DFT results

Within r²SCAN+rVV10 with HSE06 band edges, a bromine antisite on the nitrogen site in alpha-titanium nitride bromide in Pmmn, orthorhombic (in equilibrium with the phases into which the crystal would decompose) (remark: further charges may be stable) is found to have an energy of formation for net charge +2 with the electron chemical potential at the VBM of -0.85 eV and an energy of formation for net charge +1 with the electron chemical potential at the VBM of 0.71 eV.
Within r²SCAN with HSE06 band edges, an antimony atom occupying a tin lattice site in nordenskiöldine (CaSnB₂O₆) (in the growth that favours it most) is found to have an energy of formation for net charge 0 with the electron chemical potential at the VBM of 1.32 eV.
Interstitial Bi in Bi12SnO20 in I23 (in the growth that favours it most) was studied in r²SCAN with HSE06 band edges (remark: further charges may be stable), where its energy of formation for net charge +1 with the electron chemical potential at the VBM equals 1.80 eV.
Within r²SCAN with HSE06 band edges, interstitial barium in benitoite-type BaSi₄O₉ (in the growth that favours it most) (remark: further charges may be stable) is found to have an energy of formation for net charge +1 with the electron chemical potential at the VBM of 0.64 eV.
An iron atom occupying a zirconium lattice site in ZrSr₂O₄ in Pbam, orthorhombic (in the growth that favours it most) was studied in r²SCAN with HSE06 band edges (remark: further charges may be stable), where its energy of formation for net charge +2 with the electron chemical potential at the VBM equals 0.92 eV, its energy of formation for net charge +1 with the electron chemical potential at the VBM equals 0.00 eV and its energy of formation for net charge 0 with the electron chemical potential at the VBM equals 1.24 eV.
An antimony atom occupying a germanium lattice site in LiGeBO₄ in I4̄, tetragonal (in the growth that favours it most) was studied in r²SCAN with HSE06 band edges (remark: further charges may be stable), where its energy of formation for net charge +1 with the electron chemical potential at the VBM equals -1.72 eV, its energy of formation for net charge 0 with the electron chemical potential at the VBM equals 2.26 eV and its energy of formation for net charge -1 with the electron chemical potential at the VBM equals 6.21 eV.
A nickel atom occupying a silver lattice site in Ag₂SrBaTe₂F₂ in P4mm, tetragonal (in the growth that favours it most) was studied in r²SCAN with HSE06 band edges, where its energy of formation for net charge +1 with the electron chemical potential at the VBM equals 0.23 eV.
An oxygen antisite on the nitrogen site in GaZnON in Pca2₁, orthorhombic (in equilibrium with the phases into which the crystal would decompose) was studied in r²SCAN with HSE06 band edges, where its energy of formation for net charge 0 with the electron chemical potential at the VBM equals 0.62 eV.
A tellurium antisite on the arsenic site in As₂TeSe₂ in C2/m, monoclinic (site 4i at 0.12 0 0.43, in the growth that favours it most) was studied in r²SCAN+rVV10 with HSE06 band edges, where its energy of formation for net charge +1 with the electron chemical potential at the VBM equals 0.06 eV, its energy of formation for net charge 0 with the electron chemical potential at the VBM equals 0.84 eV and its energy of formation for net charge -1 with the electron chemical potential at the VBM equals 1.30 eV.
A barium atom occupying a cesium lattice site in anti-CdCl2-type cesium oxide (in the growth that favours it most) was studied in r²SCAN+rVV10 with HSE06 band edges (remark: further charges may be stable), where its energy of formation for net charge +1 with the electron chemical potential at the VBM equals -1.41 eV, its energy of formation for net charge 0 with the electron chemical potential at the VBM equals 0.68 eV and its energy of formation for net charge -1 with the electron chemical potential at the VBM equals 3.64 eV.
A sulfur antisite on the oxygen site in La₃ONS₂ in C2/m, monoclinic (in the growth that favours it most) was studied in r²SCAN with HSE06 band edges, where its energy of formation for net charge +1 with the electron chemical potential at the VBM equals 0.62 eV and its energy of formation for net charge 0 with the electron chemical potential at the VBM equals 1.18 eV.
Within r²SCAN with HSE06 band edges, a niobium atom occupying a zirconium lattice site in ZrO₂ (zirconia) in P4₂/nmc, tetragonal (in the growth that favours it most) is found to have an energy of formation for net charge +1 with the electron chemical potential at the VBM of -3.67 eV, an energy of formation for net charge 0 with the electron chemical potential at the VBM of 0.57 eV and an energy of formation for net charge -1 with the electron chemical potential at the VBM of 5.24 eV.